With HSE06 + one-dimensional multiphonon theory, we obtain for an interstitial F atom next to an interstitial H atom in InGaZnO4 in P2/m (ordered-cation model, N↑ − N↓ equivalent to 2 μB at q = +2 and 1 μB at q = +1) (remark: the same atoms are lower as another defect; from an extrapolated curve; such values missed their lab check badly, and real capture can be far faster) a hole trapping cross-section at 300 K, direct multiphonon mechanism, trap charge +1 before capture of 1.5e-22 cm², a hole trapping cross-section at 450 K, direct multiphonon mechanism, trap charge +1 before capture of 6.3e-21 cm², a hole capture coefficient C_p at 300 K by direct multiphonon capture, initial charge state +1 of 1.2e-15 cm³/s and an E_a of the hole-capture cross-section σ_p(T) around 300 K (initial charge state q = +1) of 0.27 eV.